First-principles data

## W(110) surface carrying 10.6 adsorbed oxygen atoms per nm², with no termination before adsorption, removal of one surface atom as WO2(g), surface unit cell of 0.85 nm²
r²SCAN+rVV10 results
remark: not checked against measurements; an upper bound
minimum removal energy over the sites sampled, any ligands coming from the surface: 9.67 eV

## Al(100) surface carrying 3.1 adsorbed oxygen atoms per nm², with no termination before adsorption, removal of one surface atom as AlO(g), surface unit cell of 1.27 nm²
RPBE//r²SCAN+rVV10 results
remark: not checked against measurements; a rebuilt layer, which a real surface needn't reach; an upper bound
minimum removal energy over the sites sampled, any ligands coming from the surface: 5.30 eV

## rearranged form of α-cristobalite SiO2(101) with NH2, after replacing 3.7 NH2 per nm² by Cl, removal of one surface atom as SiCl4(g), 1.63 nm² cell
rev-vdW-DF2//r²SCAN+rVV10 results
remark: not checked against measurements; an upper bound; the surface is metastable, as it has a lower form
minimum removal energy over the sites sampled, any ligands coming from the surface: 12.47 eV

## rearranged surface-fluorinated wz-ZnO(10-10) slab bearing F, with HF adsorbed at an areal density of 6.0 nm⁻², removal of one surface atom as H2O(g), surface unit cell of 1.34 nm²
RPBE//r²SCAN+rVV10 results
remark: not checked against measurements; a rebuilt layer, which a real surface needn't reach; an upper bound
minimum removal energy over the sites sampled, any ligands coming from the surface: 1.38 eV

## monolayer MoS2 with 11.5 H per nm² adsorbed, removal of one surface atom as H2S(g), surface unit cell of 1.40 nm²
RPBE//r²SCAN+rVV10 results
remark: not checked against measurements; a rebuilt layer, which a real surface needn't reach; an upper bound
minimum removal energy over the sites sampled, any ligands coming from the surface: -1.77 eV

## initially clean RuAl(110) after adsorption of 4.0 I atoms per nm², removal of one surface atom as Ru(g), surface unit cell of 1.00 nm²
r²SCAN+rVV10 results
remark: not checked against measurements; an upper bound; r2SCAN+rVV10's magnetism here may be an artefact
minimum removal energy over the sites sampled, any ligands coming from the surface: 7.47 eV

## bare 2×2-reconstructed Si(111) containing adatoms and rest atoms, following hydrogen adsorption to 3.9 × 10¹⁴ cm⁻², removal of one surface atom as SiH4(g), surface unit cell of 1.53 nm²
rev-vdW-DF2//r²SCAN+rVV10 results
remark: not checked against measurements; an upper bound
minimum removal energy over the sites sampled, any ligands coming from the surface: 4.65 eV

## Pt(111) surface carrying 15.0 adsorbed oxygen atoms per nm², with no termination before adsorption, removal of one surface atom as Pt(g), surface unit cell of 0.80 nm²
rev-vdW-DF2//r²SCAN+rVV10 results
remark: not checked against measurements; a rebuilt layer, which a real surface needn't reach; an upper bound; r2SCAN+rVV10's magnetism here may be an artefact
minimum removal energy over the sites sampled, any ligands coming from the surface: 6.60 eV

## OH-covered am-InGaZnO4 in a rearranged geometry, with 6.9 × 10¹⁴ OH/cm² replaced by Cl, removal of one surface atom as InCl3(g), surface unit cell of 1.16 nm²
RPBE//r²SCAN+rVV10 results
remark: not checked against measurements; a rebuilt layer, which a real surface needn't reach; an upper bound; one patch of a glass that a learned potential made
minimum removal energy over the sites sampled, any ligands coming from the surface: 1.38 eV

## Ru(0001) surface carrying 23.8 adsorbed fluorine atoms per nm², with no termination before adsorption, removal of one surface atom as RuF4(g), surface unit cell of 0.76 nm²
rev-vdW-DF2//r²SCAN+rVV10 results
remark: not checked against measurements; a rebuilt layer, which a real surface needn't reach; an upper bound
minimum removal energy over the sites sampled, any ligands coming from the surface: 1.62 eV

## initially clean Ge(100)-p(2×2) with buckled dimers after adsorption of 4.7 F atoms per nm², removal of one surface atom as GeF2(g), surface unit cell of 1.28 nm²
rev-vdW-DF2//r²SCAN+rVV10 results
remark: not checked against measurements; an upper bound
minimum removal energy over the sites sampled, any ligands coming from the surface: 2.03 eV

## initially clean InP(110) after adsorption of 2.7 H atoms per nm², removal of one surface atom as PH3(g), surface unit cell of 1.47 nm²
rev-vdW-DF2//r²SCAN+rVV10 results
remark: not checked against measurements; an upper bound
minimum removal energy over the sites sampled, any ligands coming from the surface: 0.91 eV

## restructured bare (010) surface of β-Ga2O3 following adsorption of 10.2 molecules of HF per square nanometer, removal of one surface atom as H2O(g), surface unit cell of 1.37 nm²
HSE06//r²SCAN+rVV10 results
remark: not checked against measurements; a rebuilt layer, which a real surface needn't reach; an upper bound
minimum removal energy over the sites sampled, any ligands coming from the surface: 1.16 eV

## Ni(100) surface carrying 1.0 adsorbed nitrogen atoms per nm², with no termination before adsorption, removal of one surface atom as Ni(g), surface unit cell of 0.96 nm²
RPBE//r²SCAN+rVV10 results
remark: not checked against measurements; an upper bound; its electronic state is in doubt
minimum removal energy over the sites sampled, any ligands coming from the surface: 4.84 eV

## HF-dosed fluorinated α-Al2O3(0001), 15.3 bridging F/nm² before dosing and 1.5 HF/nm² adsorbed, removal of one surface atom as AlF3(g), surface unit cell of 1.37 nm²
HSE06//r²SCAN+rVV10 results
remark: not checked against measurements; a rebuilt layer, which a real surface needn't reach; an upper bound
minimum removal energy over the sites sampled, any ligands coming from the surface: 2.55 eV

## hydroxylated MgO(111), with 13.1 bridging OH per nm², after adsorbing 6.6 HF per nm², removal of one surface atom as H2O(g), 0.92 nm² cell
rev-vdW-DF2//r²SCAN+rVV10 results
remark: not checked against measurements; a rebuilt layer, which a real surface needn't reach; an upper bound
minimum removal energy over the sites sampled, any ligands coming from the surface: 0.72 eV

## Cu(100) surface carrying 11.8 adsorbed chlorine atoms per nm², with no termination before adsorption, removal of one surface atom as CuCl(g), surface unit cell of 1.01 nm²
r²SCAN+rVV10 results
remark: not checked against measurements; a rebuilt layer, which a real surface needn't reach; an upper bound
minimum removal energy over the sites sampled, any ligands coming from the surface: 3.02 eV

## fluorinated rutile SnO2(110), with 4.7 terminal F and 4.7 bridging F per nm², after replacing 0.8 O per nm² by 2 F each, removal of one surface atom as SnF4(g), 1.29 nm² cell
r²SCAN+rVV10 results
remark: not checked against measurements; a rebuilt layer, which a real surface needn't reach; an upper bound; sensitive to the slab's thickness
minimum removal energy over the sites sampled, any ligands coming from the surface: 6.38 eV

## initially clean monoclinic ZrO2(-111) with 3.0 HF per nm² adsorbed, removal of one surface atom as ZrF4(g), surface unit cell of 1.33 nm²
RPBE//r²SCAN+rVV10 results
remark: not checked against measurements; a rebuilt layer, which a real surface needn't reach; an upper bound
minimum removal energy over the sites sampled, any ligands coming from the surface: 3.43 eV

## hydroxylated bixbyite In2O3(111) slab with 3.4 OH_br per nm² plus 3.4 adsorbed HF per nm², removal of one surface atom as InF3(g), surface unit cell of 1.78 nm²
HSE06//r²SCAN+rVV10 results
remark: not checked against measurements; a rebuilt layer, which a real surface needn't reach; an upper bound
minimum removal energy over the sites sampled, any ligands coming from the surface: 5.08 eV

## initially clean TiN(100) after adsorption of 5.6 F atoms per nm², removal of one surface atom as TiF4(g), surface unit cell of 0.71 nm²
r²SCAN+rVV10 results
remark: not checked against measurements; an upper bound
minimum removal energy over the sites sampled, any ligands coming from the surface: 4.60 eV

## rearranged form of bare C54-TiSi2(001), after adsorbing 5.1 H per nm², removal of one surface atom as SiH4(g), surface unit cell of 1.57 nm²
RPBE//r²SCAN+rVV10 results
remark: not checked against measurements; an upper bound
minimum removal energy over the sites sampled, any ligands coming from the surface: 0.64 eV

## Mo(110) surface carrying 21.5 adsorbed fluorine atoms per nm², with no termination before adsorption, removal of one surface atom as MoF5(g), surface unit cell of 0.84 nm²
RPBE//r²SCAN+rVV10 results
remark: not checked against measurements; a rebuilt layer, which a real surface needn't reach; an upper bound
minimum removal energy over the sites sampled, any ligands coming from the surface: -0.08 eV

## restructured pre-fluorinated m-HfO2(-111) carrying F, after O-to-F exchange of 4.6 O nm⁻² at 2 F per O removed, removal of one surface atom as HfF4(g), surface unit cell of 1.31 nm²
HSE06//r²SCAN+rVV10 results
remark: not checked against measurements; a rebuilt layer, which a real surface needn't reach; an upper bound
minimum removal energy over the sites sampled, any ligands coming from the surface: 2.10 eV

## α-MoO3(010) following HF adsorption on the bare surface to θ = 10.8 nm⁻², removal of one surface atom as H2O(g), surface unit cell of 1.29 nm²
RPBE//r²SCAN+rVV10 results
remark: not checked against measurements; a rebuilt layer, which a real surface needn't reach; an upper bound; the slab may be too thin
minimum removal energy over the sites sampled, any ligands coming from the surface: 0.46 eV

## initially unpassivated, dimerized diamond (100) in the symmetric (2×1) structure, after adsorbing 4.0 oxygen atoms per nm², removal of one surface atom as CO(g), surface unit cell of 1.01 nm²
rev-vdW-DF2//r²SCAN+rVV10 results
remark: not checked against measurements; a rebuilt layer, which a real surface needn't reach; an upper bound; its electronic state is in doubt; r2SCAN+rVV10's magnetism here may be an artefact
minimum removal energy over the sites sampled, any ligands coming from the surface: 2.41 eV

## initially bare GaN(10-10), after replacing 3.0 N per nm² by 3 Cl each, removal of one surface atom as GaCl3(g), 0.99 nm² cell
rev-vdW-DF2//r²SCAN+rVV10 results
remark: not checked against measurements; a rebuilt layer, which a real surface needn't reach; an upper bound
minimum removal energy over the sites sampled, any ligands coming from the surface: 2.75 eV

## initially clean NiAl(110) after adsorption of 17.3 Cl atoms per nm², removal of one surface atom as NiCl2(g), surface unit cell of 0.92 nm²
rev-vdW-DF2//r²SCAN+rVV10 results
remark: not checked against measurements; a rebuilt layer, which a real surface needn't reach; an upper bound
minimum removal energy over the sites sampled, any ligands coming from the surface: 3.23 eV

## H/Si0.5Ge0.5(100)-(2×1) (one H per dimer atom) + 1.6 O(ads) per nm², removal of one surface atom as SiO(g), surface unit cell of 1.23 nm²
RPBE//r²SCAN+rVV10 results
remark: not checked against measurements; a rebuilt layer, which a real surface needn't reach; an upper bound; one random arrangement of the alloy
minimum removal energy over the sites sampled, any ligands coming from the surface: 3.20 eV

## 4H-SiC(0001), with one H on each top Si atom, after adsorbing 2.0 H per nm², removal of one surface atom as SiH4(g), 0.98 nm² cell
RPBE//r²SCAN+rVV10 results
remark: not checked against measurements; a rebuilt layer, which a real surface needn't reach; an upper bound; on the hexagonally stacked one of this polytype's two terraces
minimum removal energy over the sites sampled, any ligands coming from the surface: 4.76 eV

## AlN(10-10) slab with 3.2 HF per nm² adsorbed on its originally bare surface, removal of one surface atom as NH3(g), surface unit cell of 0.93 nm²
HSE06//r²SCAN+rVV10 results
remark: not checked against measurements; an upper bound
minimum removal energy over the sites sampled, any ligands coming from the surface: 6.05 eV

## Pd(110) surface carrying 4.7 adsorbed chlorine atoms per nm², with no termination before adsorption, removal of one surface atom as Pd(g), surface unit cell of 0.86 nm²
rev-vdW-DF2//r²SCAN+rVV10 results
remark: not checked against measurements; an upper bound; its electronic state is in doubt; r2SCAN+rVV10's magnetism here may be an artefact
minimum removal energy over the sites sampled, any ligands coming from the surface: 4.35 eV